Computed values

[r²SCAN] NbReMo₂Se₈ (Pmm2), biaxially strained by -1.5% in the (010) plane: density of states within about 0.4 eV of the Fermi level = 0.420 states/eV per atom